{"formula": "a shorted capacitor of tetragonal (P4mm) PbZr0.5Ti0.5O3 (001) between Ir-ended IrAl(001) electrodes", "case": "16 cation planes thick, ending in (Zr,Ti)O2 below and PbO above, ordered alloy, CsCl-type IrAl strained to fit the film, abrupt single-domain model", "xc": "LDA on r2SCAN+rVV10 geometries", "remark": "not checked against measurements; the electrode is strained by up to 5.7%; sensitive to the k-mesh; carriers spilled into the film in r2SCAN+rVV10, so barriers and fields reflect a pinned band edge, not the interface", "difference between the polarities in the two interfaces' mean electron barrier (polarized up minus down) [eV]": 0.51}
{"formula": "a shorted capacitor of polar (Pca21) Hf0.5Zr0.5O2 (111) between Pt(111) electrodes", "case": "6 cation planes thick, ordered alloy, fcc Pt strained to fit the film, abrupt single-domain model, polarization counted from cubic fluorite, with 1/2 O added and 1/2 H added for each outermost cation at its top interface", "xc": "TASK on r2SCAN+rVV10 geometries", "remark": "not checked against measurements; an electrode reconstructed", "difference between the polarities in the two interfaces' mean electron barrier (polarized up minus down) [eV]": -0.02}